## Pd3Co2In2 [C2/m]
r2SCAN meta-GGA results
magnetic moment: 0.57 μB per atom

## LiZnGe [P6$_{3}$/mmc]
DFT (PBEsol) results
lowest optical phonon at the zone centre (negative if imaginary): -48.49 cm⁻¹

## ZrPdSi [P-62m]
MS0 results
density of states within about 0.2 eV of the Fermi level: 0.394 states/eV per atom
energy relative to the Pnma structure: 57.42 meV/atom

## CaO [Pm$\bar{3}$m]
AFQMC results
cohesive energy: 4.997 eV/atom
observed: CaO (Fm-3m): cohesive energy = 257 kcal/mol

## TiFeSi$_{2}$ [Fm$\bar{3}$m]
DFT (PBEsol) results
remark: doubtful: the cell is unstable against strain in DFT
elastic constant C11: 154.1 GPa
elastic constant C12: 169.2 GPa
elastic constant C44: -65.97 GPa

## V$_{2}$Au [C2/m]
SevenNet-0 (machine-learned potential) results
shear modulus (Hill average): 40.07 GPa
Young's modulus (Hill average): 112.1 GPa
Poisson's ratio (Hill average): 0.399
longitudinal speed of sound in a polycrystal: 4.630 km/s
transverse speed of sound in a polycrystal: 1.898 km/s
elastic Debye temperature: 260.1 K

## AgDyLa2 [I4/mmm, No. 139]
r2SCAN meta-GGA results
volume: 31.1 Å³ per atom

## MoCrIr$_{6}$ [P4/mmm], uniaxially strained by -3% along [100]
r2SCAN meta-GGA results
density of states within about 0.2 eV of the Fermi level: 0.598 states/eV per atom
spin polarisation near the Fermi level: 45.36 %
largest spin moment on one atom: 2.780 μB

## C$_{4}$Cl$_{4}$S$_{3}$ [P$\bar{1}$], pressure: 3 GPa
HSE06+D3 results
lattice constant a: 7.188 Å
lattice constant b: 7.566 Å
lattice constant c: 8.408 Å
density: 2.367 g/cm³
mean distance to the nearest neighbour: 1.639 Å
shortest distance from Cl to its first shell of neighbours: 1.676 Å

## Cd$_{5}$BeSSe$_{5}$ [P3m1]
HSE06 hybrid DFT results
computed band gap: 1.67 eV

## Mg$_{3}$Pt$_{4}$Al [I4/mmm]
HSE06 hybrid DFT results
density of states within about 0.2 eV of the Fermi level: 0.182 states/eV per atom

## SrLa$_{2}$SnO$_{6}$ [R3], ε$_{biax}$ = +1% in the (0001) plane
r2SCAN meta-GGA results
hole mass (harmonic mean over directions): 1.608 m_e
energy relative to the unstrained cell: 2.181 meV/atom
mean in-plane stress, positive in tension: 2.359 GPa